DFT results

r²SCAN+rVV10 run on freestanding (001)-oriented HfO2 thin film 6 cation layers thick, cut from the ferroelectric orthorhombic Pca2_1 phase, polar axis c, 1×2 cell, with 2 × (OH⁻ added on the positive face and H⁺ added on the negative face), doped with 1 La for Hf and 1 interstitial H per 52 Å² cell, dopants in the outermost cation layer at the polarization's negative face (remark: this method missed its lab check) finished: E_seg(La) relative to mid-slab sites (negative if the segregated site is preferred) = -2.388 eV per La
PBEsol on r²SCAN+rVV10 geometries run on a free-standing (-111) film of 6 cation layers cut from monoclinic (P21/c) Hf0.5Zr0.5O2, Hf and Zr in alternate planes, bare, doped with 2 La for Hf and 1 O vacancy per 44 Å² cell, dopants in the second cation layer (remark: the same calculation in r2SCAN+rVV10 missed its lab check; includes a move of the O vacancy to the surface) finished: E_seg(La) relative to mid-slab sites (negative if the segregated site is preferred) = -0.365 eV per La